When cubic Ir1 Ti6 Zn1 [Pm3̄] is calculated with r2SCAN, the ε′(633 nm) is -7.0 and the Im(ε) at 633 nm is 25.

When Y3ZrNi8 [R3m] is calculated with r2SCAN, the ε′(633 nm) is -14 and the Im(ε) at 633 nm is 27.

When rhombohedral Ac2 Br1 Rh1 [R3̄m] is calculated with r2SCAN+rVV10, the ε′(633 nm) is 3.9 and the Im(ε) at 633 nm is 9.2.

When CaBi2 [I41/amd] is calculated with r2SCAN+rVV10, the ε′(633 nm) is -7.6 and the Im(ε) at 633 nm is 22.

When tetragonal Ni5 V1 Zn2 [I4/mmm] is calculated with r2SCAN, the ε′(633 nm) is -8.5 and the Im(ε) at 633 nm is 40.

When rhombohedral Pt3 Rh1 Se8 [R3̄m] is calculated with r2SCAN+rVV10, the ε′(633 nm) is 15 and the Im(ε) at 633 nm is 13.

When orthorhombic Ag1 Cu3 La2 [Fmmm] is calculated with r2SCAN, the ε′(633 nm) is -11 and the Im(ε) at 633 nm is 6.6.

When monoclinic La3 S2 Te2 [C2/m] is calculated with r2SCAN+rVV10, the ε′(633 nm) is 5.2 and the Im(ε) at 633 nm is 2.0.

We ran r2SCAN on rhombohedral Co2 Ni3 [R3̄m] and found that its ε′(633 nm) is -11 and its Im(ε) at 633 nm is 21.

When V5FeRu4 [P4/mmm] is calculated with r2SCAN, the ε′(633 nm) is 7.9 and the Im(ε) at 633 nm is 31.

When monoclinic In5 Sn2 [C2/m] is calculated with r2SCAN, the ε′(633 nm) is -37 and the Im(ε) at 633 nm is 27.

When monoclinic V4 W5 [C2/m] is calculated with r2SCAN, the ε′(633 nm) is -1.6 and the Im(ε) at 633 nm is 25.

We ran r2SCAN on La4CuGa3 [P4/mmm] and found that its ε′(633 nm) is -3.8 and its Im(ε) at 633 nm is 25.

When monoclinic Cu11 Ni1 Y1 [C2/m] is calculated with r2SCAN, the ε′(633 nm) is -11 and the Im(ε) at 633 nm is 16.

When Li2TaO3 [Immm] is calculated with r2SCAN, the ε′(633 nm) is 0.01 and the Im(ε) at 633 nm is 0.27.

When orthorhombic Cu1 Ga2 Ir1 [Cmme] is calculated with r2SCAN, the ε′(633 nm) is 13 and the Im(ε) at 633 nm is 25.